Task: estimate the ωB97X-D3(BJ) result for gaseous MoO(NHSiH2NHSiH2F)F3.
Answer: dipole moment 4.14 D

Task: estimate the r2SCAN+rVV10 result for a freestanding (001)-oriented ZrO2 thin film 6 cation layers thick, cut from the ferroelectric orthorhombic Pca2_1 phase (polar axis c, 1×2 cell, with 2 × (OH⁻ added on the positive face and H⁺ added on the negative face), doped with 1 Ti for Zr per 53 Å² cell, dopants in the outermost cation layer at the polarization's negative face) (remark: not checked against measurements).
Answer: ⟨ECoN⟩ of Ti 4.5, average Ti bond length 1.893 Å, avg. Ti partial charge (Bader) 2.27 e and mean change in the vectors of bonds distant from the dopant sites 0.00 Å

Q: What does HSE06 hybrid DFT give for interstitial-type H defect near the boundary of non-crystalline Hf0.5Zr0.5O2 on non-crystalline SiO2 (4.5 Å into the amorphous Hf0.5Zr0.5O2 from interface 1, bonded to 1 O at charge +2, bonded to 1 Hf + 1 Zr at charge -2) (remark: one site in one model; the H stays a proton, with its electrons on the stack's own atoms)?
A: The total spin magnetization in charge state 0 is 1 Bohr magnetons, the shortest bond length of the H atom, to O, charge state 0 is 0.962 Å, the Q(H) from IAO analysis, charge state 0 is 0.40 e and the max. Hirshfeld spin per atom (Zr, q = 0) is 0.41 Bohr magnetons.

Task: estimate the r2SCAN meta-GGA result for the hydrogen-containing Σ75 asymmetric boundary (3 -4 0)/(2 -11 10) (52.2° misorientation) in NiAl (CsCl type) (lowest arrangement found, 3.25 solute atoms per nm²) (remark: not checked against measurements).
Answer: avg. per-solute segregation energy (ref. ground-state site in bulk NiAl, negative = attractive) -0.63 eV

Q: What does RPBE//rev-vdW-DF2 give for the reaction SiCl3OCH(CH2N(CH3)2)(CH3)* → dmap* + SiCl3* on Ni/Si-terminated NiSi(111) (dmap: 1-dimethylamino-2-propoxide) (remark: not checked against measurements)?
A: The ΔE_r (each adsorbed species calculated separately) is -0.75 eV.

Q: What does PBEsol on HSE06 geometries give for Mg on Al's site next to interstitial H in α-Al2O3 (space group R-3c) (charge +2, spin 1, about C1 symmetry)?
A: The total spin population on the Al atoms is -0.02 electrons, the total spin population on the H atoms is 0.00 electrons, the total spin population on the Mg atoms is 0.00 electrons and the total spin population on the O atoms is 2.02 electrons.

Q: What does rev-vdW-DF2 give for CoH(PF2)(PF3)2 adsorbed on Al/Co-terminated CoAl(110) (remark: the program warned about an electronic state; some starts fell apart, so it may be short-lived)?
A: The Bader charge on the adsorbate (net) is -1.37 e, the ΔΦ_ads at an area of 1.6 nm² per adsorbate is 0.43 eV and the highest harmonic vibrational frequency of the adsorbate is 1109 cm-1.

Q: What does B2GP-PLYP-D3(BJ)//ωB97X-D3(BJ) give for the gas-phase dissociative ionization e⁻ + GeMe3Cl → GeMe3 + Cl⁺ + 2 e⁻ (remark: not checked against measurements)?
A: The 0 K thermochemical threshold energy is 17.36 eV.

Task: estimate the rev-vdW-DF2 with spin-orbit coupling result for a 5-layer stack of BN in Ab Bc Ca Ab Ca stacking (sites lettered from the bottom, anions in capitals) (remark: not checked against measurements).
Answer: V_2 − V_1 (mean electrostatic potential at each layer's atoms, layers numbered from the bottom) 163.0 mV, V_3 − V_2 (mean electrostatic potential at each layer's atoms, layers numbered from the bottom) 143.1 mV, V_4 − V_3 (mean electrostatic potential at each layer's atoms, layers numbered from the bottom) 134.0 mV and V_5 − V_4 (mean electrostatic potential at each layer's atoms, layers numbered from the bottom) -157.0 mV

Q: What does r2SCAN meta-GGA give for Al–vacancy pair on the Zr sublattice in Al3Zr (space group I4/mmm) (D023 structure) (remark: not checked against measurements)?
A: The association energy (Zr vacancy and Al on Zr's site, energy cost of separating the pair) is 0.08 eV.

Task: estimate the transition-state theory on HSE06-D3(BJ)//r2SCAN+rVV10 result for the reaction SiH3* → SiH2* + H* (decomposition of an adsorbed fragment; the group's H moves to a surface Si atom that is three or more bonds from its site, and its Si atom bonds to a surface Si atom that is two bonds from its site) at the two atoms of one dimer (Ge-SiH3 and Ge-H) on otherwise clean Si(001)-2×1 (2.36 nm² cell) (remark: r2SCAN+rVV10 missed its lab check on barriers; a bare dimer is flat rather than buckled in some state; a lower path may exist; a spin crossing wasn't calculated).
Answer: common logarithm of the reaction rate constant over the barrier (s⁻¹) at T = 400 °C 5.9, common logarithm of the reaction rate constant over the barrier (s⁻¹) at T = 600 °C 7.4, common logarithm of the reaction rate constant over the barrier (s⁻¹) at T = 800 °C 8.4 and common logarithm of the reaction rate constant over the barrier (s⁻¹) at T = 1000 °C 9.1

Q: What does HSE06-D3(BJ)//r2SCAN+rVV10 give for the reaction N-H* + Ru(PhEt)(Et-chd) → N-Ru(Et-chd)(PhEt·H)* (Ru(PhEt)(Et-chd) = (1-ethyl-1,4-cyclohexadiene)(ethylbenzene)ruthenium) at a full inhibitor layer of butanal (bound by butanal → C4H8O*; 0.9 per nm²) on amorphous Si3N4 with 4.3×10¹⁴ cm⁻² NH2 and 4.3×10¹⁴ cm⁻² NH (1.16 nm² cell) (remark: not checked against measurements; an unconfirmed saddle; its edge-sharing tetrahedra may be unusually reactive; one patch of a glass that a learned potential made; the slab has a lower form)?
A: The E_TS relative to the separated reactants is 1.15 eV, the ΔE‡ (from the adsorbed state) is 2.32 eV and the ΔE_TS, inhibited minus uninhibited surface, each at its best site is 0.17 eV.

Task: estimate the detailed balance with unit sticking on r2SCAN+rVV10//rev-vdW-DF2 result for cyclo[CH2CH2CH2CH2CH2CH2CH2CH2]/IrSi(011), Si-terminated (axes b < a < c) (remark: the same calculation in rev-vdW-DF2 missed its lab check on binding energies).
Answer: log₁₀ of the desorption rate coefficient in s⁻¹ at 200 °C 8.9, log₁₀ of the desorption rate coefficient in s⁻¹ at 300 °C 10.1 and log₁₀ of the desorption rate coefficient in s⁻¹ at 400 °C 11.0

Q: What does r2SCAN meta-GGA give for antipolar Pbca-ZrO2 with 3.12% of the host cations replaced by magnesium and 1.56% of the oxygen sites left vacant to compensate (clamped to the polar phase's (111) plane at +3% biaxial strain, in its own lowest orientation, one quasi-random Zr31MgO63 cell) (remark: not checked against measurements; the polar phase is strongly distorted)?
A: The energy relative to the polar orthorhombic Pca2_1 film is 17.0 meV per formula unit.

Q: What does optB88-vdW on rev-vdW-DF2 geometries give for an ordered monolayer of the silanetriol C12H28O3Si (O-H* + R-Si(OH)3 → O-Si(OH)2R* + H2O, R = dodecyl) on silanol-terminated (101) alpha-cristobalite SiO2 with 4.9 Q³ Si-OH sites per nm² (remark: this kind of calculation missed its lab check; the silanes aren't cross-linked)?
A: The energetically most favourable coverage on a per-molecule basis, of 2.45 and 4.9 is 4.90 molecules/nm².

Q: What does r2SCAN+rVV10 give for the reaction Y-O + H2O → Y-OH + H-O of one molecule with one Y-O bond in amorphous Y2O3 (at one 2.27 Å bond picked for a low product and as typical, with the attacked Y bonded to 7 O, and the leaving O to 4 Y at angles of 93°, 123° and 133° to the bond, in the product) (remark: a learned potential made the glass; other bonds change too; the attacked bond doesn't fully break)?
A: The QTAIM charge of the attacked Y center is 2.23 e, the q_Bader(leaving O) is -1.44 e, the q_Bader(O of the molecule) is -1.44 e and the partial charge (Bader) on the transferred H is 0.61 e.

Task: estimate the r2SCAN meta-GGA result for O-vacancy defect near the interface of an amorphous HfO2 film on amorphous InGa3Zn2O8 (3.0 Å into the amorphous HfO2 from interface 2, at a site bonded to 3 Hf, Fermi level at the VBM of amorphous InGa3Zn2O8, against O2 molecules) (remark: one site in one model; not converged with the cell's size; a lower structure may be missing; not checked against measurements).
Answer: defect formation energy in charge state +2 0.57 eV

Task: estimate the PBE0-D3(BJ) on r2SCAN+rVV10 geometries result for the reaction Si-O + HCl → Si-Cl + H-O of one molecule with one Si-O bond in 7 at.% F-doped silica glass (SiOF) modeled as Si36F8O68 (mean over 3 typical bonds) (remark: barely checked against measurements; the glass is a bond-switching model; probably about 0.2 eV too low, to judge by coupled cluster on molecules; at some sites the attacked bond doesn't fully break).
Answer: energy of the activated complex relative to the free gas and the bare glass 1.72 eV and activation energy E_a from the lowest-energy pre-reaction state at the bond 1.64 eV

Task: estimate the rev-vdW-DF2 result for tBuOH adsorbed on bare cubic TaN(100), distorted (coverage 0.65 per nm², intact) (remark: the same calculation in r2SCAN+rVV10 missed its lab check; the thin slab distorts; the surface is metastable, as it has a lower form).
Answer: adsorbate binding energy E_b (more negative = stronger binding) -1.13 eV

Q: What does PBEsol + Boltzmann transport with a constant mean free path give for YPd2Ga (space group Pnma) (r2SCAN structure, axes c < b < a) (remark: the same calculation in r2SCAN missed its lab check)?
A: The 1/(e·abs(mean R_H)) at 295 K is 2.34 ×10²² cm⁻³ and the Hall-effect mobility at 295 K per nm of carrier mean free path is 1.60 cm²/(V s).

Q: What does B3LYP-D4/C-PCM give for the second transition state for Al–O bond cleavage in AlF2(H2O)-OAl(OH)2(H2O) (Al2O3 cluster model) by H3PO4 in aqueous solution (3 further explicit waters, etchant at 1 mol/L, a path on which the metal first binds the new group; at this point: Al-O breaks)?
A: The r(Al–O_leaving) is 2.609 Å and the imaginary frequency magnitude is 138 cm-1.

Task: estimate the harmonic transition-state theory on rev-vdW-DF2 result for the reaction Ru(EtCp)* → Ru(cyclo[C(CH2CH3)CCHCHCH])* + H* on Ru(10-15) (remark: this method missed its lab check on barriers; the barrier may be far too high, as the path may not begin at the reactant's lowest pose).
Answer: log10(k_f/s⁻¹) at 200 °C 3.3, log10(k_f/s⁻¹) at 300 °C 5.1, log10(k_f/s⁻¹) at 400 °C 6.4 and log10 of the site-normalized backward rate constant in s⁻¹ at unit coverages, 300 °C 4.8

Task: estimate the vdW-DF2 result for WOCl4 adsorbed on a bare TiN(100) slab (coverage 0.86 per nm², intact) (remark: the same calculation in r2SCAN+rVV10 missed its lab check).
Answer: adsorbate binding energy E_b (more negative = stronger binding) -3.89 eV

Q: What does scalar-relativistic MP2 give for a pair of neutral B and W atoms in vacuum (lowest electronic state found, head-on collision, by centre-of-mass energy) (remark: not checked against measurements)?
A: The minimum internuclear distance at a collision energy of 1000 eV is 0.4151 Å and the minimum internuclear distance at a collision energy of 3000 eV is 0.271 Å.

Task: estimate the HSE06 hybrid DFT result for lithium ad-atom on a single freestanding sheet of 2H-phase MoS2 (remark: depends on the cell's size; such values missed their lab check).
Answer: (+1/0) CTL above the VBM 1.73 eV, donor ionization energy (+1/0) 0.49 eV and (+1/0) transition level referenced to vacuum -4.64 eV

Q: What does RPBE//rev-vdW-DF2 give for the surface reaction HCO* → CH* + O* on the Si-terminated PtSi(011) surface (axes b < a < c)?
A: The reaction barrier measured from the adsorbed reactant is 1.26 eV.

Q: What does harmonic transition-state theory on optB88-vdW//rev-vdW-DF2 give for acac ligand loss from Al(acac)Cl* to form AlCl* + acac* on the Al/Ir-terminated (110) surface of IrAl (acac: acetylacetonate) (remark: the same calculation in rev-vdW-DF2 missed its lab check on barriers; DFT didn't follow the whole path)?
A: The log10(k_f/s⁻¹) at 200 °C is -1.1, the log10(k_f/s⁻¹) at 300 °C is 1.6, the log10(k_f/s⁻¹) at 400 °C is 3.5 and the log10 of the site-normalized backward rate constant in s⁻¹ at unit coverages, 300 °C is 8.9.

Task: estimate the PBE0-D3(BJ) on r2SCAN+rVV10 geometries result for the reaction Si-O + H2O → Si-OH + H-O of one molecule with one Si-O bond in vitreous ZrSiO4 (at one 1.58 Å bond picked as typical, with the attacked Si bonded to 4 O, and the leaving O to 1 Si and 1 Zr at an angle of 140° to the bond) (remark: a learned potential made the glass; the attacked bond doesn't fully break).
Answer: theoretical zone-centre energy gap of the cell at the reaction's saddle point 6.06 eV and theoretical cell bandgap at the Γ point after the reaction 6.25 eV

Task: estimate the PBE0-D3(BJ) result for the gas-phase reaction PMe2(iBu) → PMe2 + iBu.
Answer: length of the P-C bond to the dissociating ligand before dissociation 1.849 Å, overall Wiberg-Mayer bond order between the leaving ligand and the rest of the complex 0.96, k_rel (relaxed force constant) of the bond undergoing dissociation 277 N/m, atoms-in-molecules (AIM) charge on the leaving ligand in the reactant -0.49 e and ΔE_elec for dissociation into unrelaxed fragments 340 kJ mol⁻¹

Q: What does PBE0-D3(BJ) on r2SCAN+rVV10 geometries give for one Kr atom in vitreous HfO2 (at one cell's lowest site, centred 1.94 Å from the nearest atom of the undisturbed glass, closest contact Kr to O 2.70 Å) (remark: not checked against measurements; a learned potential made the glass; bonds of the glass change)?
A: The solution energy (relative to the free gas, negative if bound) is 2.32 eV.

Q: What does RPBE//rev-vdW-DF2 give for the elementary step SiF4* + * → SiF3* + F* on Mo(111) (remark: not checked against measurements)?
A: The ΔE_r (each adsorbed species calculated separately) is -1.30 eV.

Q: What does LAK on r2SCAN geometries give for an O atom (bonded to 3 In; 3.06 Å from the defect) at an O vacancy holding one H (charge +1; as H on metal; the missing O was bonded to 2 In, 1 Ga and 1 Zn; nearest metals In at 2.1 Å, Zn at 2.2 Å, In at 2.2 Å, Ga at 2.4 Å and In at 3.6 Å) in a-InGaZnO (In:Ga:Zn = 10:1:1) (remark: such values missed their lab check; a learned potential made the glass)?
A: The NQCC C_Q for ¹⁷O is 3.77 MHz.